DFT-HSE06 run on monoclinic ZrO₂ in #14, carbon atom occupying an oxygen lattice site adjacent to a strontium atom occupying a zirconium lattice site (C_O–Sr_Zr), charge -1, spin 1/2, on the O site with 3 Zr at a mean 2.09 Å, about C1 symmetry, nucleus: Zr with 7 O at 2.05 to 2.27 Å, 3.13 Å from the atom with the most spin (remark: the isotropic part is numerically unsure by about 3 MHz; the isotropic part lacks core polarization) finished: principal ⁹¹Zr hyperfine value (smallest in size) = -12.8 MHz, principal ⁹¹Zr hyperfine value (middle in size) = -13.4 MHz, principal ⁹¹Zr hyperfine value (largest in size) = -19.2 MHz
DFT-HSE06 run on HfZrO4 in Pc, S on O's site, polar orthorhombic phase, Hf and Zr in alternate (001) planes, charge +3, spin 1/2, on the O site with 2 Hf and 1 Zr at a mean 2.11 Å, about C1 symmetry, nucleus: Zr with 7 O at 1.97 to 2.37 Å, 4.38 Å from the atom with the most spin (remark: this charge is never the stable one; the isotropic part is numerically unsure by about 3 MHz; the isotropic part lacks core polarization) finished: principal ⁹¹Zr hyperfine value (smallest in size) = 0.14 MHz, principal ⁹¹Zr hyperfine value (middle in size) = 0.32 MHz, principal ⁹¹Zr hyperfine value (largest in size) = -14.0 MHz